Calculated properties

Compound	Space group	Case	Method	Remark	Result
cubic scandium trialuminide (Al<sub>3</sub>Sc)	Pm-3m	V_Al–Br complex, Br next to 4 Sc and 8 Al	RPBE on rescaled r²SCAN geometries	not checked against measurements	binding energy of interstitial Br to the vacancy (positive if they attract, without zero-point energy) 3.43 eV; binding energy of interstitial Br to the vacancy (positive if they attract, with zero-point energy from r2SCAN) 3.44 eV
orthorhombic titanium monosilicide (TiSi)	Pnma	V_Si–Br complex, Br next to 5 Ti and 2 Si	r²SCAN+rVV10 on rescaled r²SCAN geometries	not checked against measurements; the lowest interstitial has a host atom off its site, which may take a high barrier to reach; in the undisturbed crystal it would dissolve less, bind to vacancies more strongly and perhaps move faster; the small cell strains the interstitial, raising its energy	binding energy of interstitial Br to the vacancy (positive if they attract, without zero-point energy) 6.55 eV; binding energy of interstitial Br to the vacancy (positive if they attract, with zero-point energy from r2SCAN) 6.55 eV
PtAl2	Fm-3m	Br trapped at a vacancy of Pt, Br next to 8 Al	r²SCAN	not checked against measurements; the lowest interstitial has a host atom off its site, which may take a high barrier to reach; in the undisturbed crystal it would dissolve less, bind to vacancies much more strongly and perhaps move faster	binding energy of interstitial Br to the vacancy (positive if they attract, without zero-point energy) 2.44 eV; binding energy of interstitial Br to the vacancy (positive if they attract, with zero-point energy) 2.44 eV